Simulation summary

rev-vdW-DF2 gives the band of the rock of SiH3 bonded to N (mixed with the bend of NH bonded to two Si; one mode per cell) at the reacting site after the step N-H* + SiH3(NiPr2) → N-SiH3* + HNiPr2 on β-Si3N4(0001) with 6.0 NH2 and 6.0 NH per nm² (1.5 nm² cell) (remark: such values missed their lab check in r2SCAN+rVV10; the product may have lower forms) a wave number (harmonic) of 710 cm-1. r²SCAN on HSE06 geometries gives a Ni_Hf center in zircon-type HfSiO4 (charge 0, spin 1, about C1 symmetry, nucleus: O with 1 Si at 1.61 Å, 1 Ni at 2.04 Å and 1 Hf at 2.21 Å, 2.04 Å from the atom with the most spin) (remark: in a test radical the isotropic part was over 25% off the all-electron value) an isotropic hyperfine parameter a for ¹⁷O of -28.0 MHz and an anisotropic part b of the ¹⁷O hyperfine interaction (A∥ = a_iso + 2b) of -3.75 MHz. ωB97M-V/C-PCM//B3LYP-D4 predicts that the Si-N cleavage reaction in silicon nitride wet etching by aqueous HF2⁻ (model cluster Si(NH2)2F-NHSiH3) (with 6 extra explicit water molecules and 1 M etchant, via an associative route) (remark: this method missed its lab check; probably overstates the barrier, as another protonated group would leave first; another path, with a much lower barrier, may be taken instead; ωB97M-V's Si-N barriers are far below those from measured etch rates) has an activation free energy at 25 °C (largest rise from the reactants or any earlier minimum, on or off the pathway) of 63.9 kJ mol⁻¹ and a base-10 logarithm of the per-bond Eyring rate in s⁻¹ at 25 °C and an etchant concentration of 1 mol L⁻¹ of 1.6. harmonic transition-state theory on r²SCAN+rVV10//rev-vdW-DF2 predicts that the reaction CH3* → CH2* + H* on Si-terminated CoSi2(111) precovered with 5.4 CH3 per nm² (supercell area of 1.12 nm²) (remark: the same calculation in rev-vdW-DF2 missed its lab check on clean surfaces' barriers; the surface itself rearranges; counts from the reactant's rearranged layer) has a log10 of the reverse rate constant in s⁻¹ at 300 °C, per site at unit coverages of 9.3.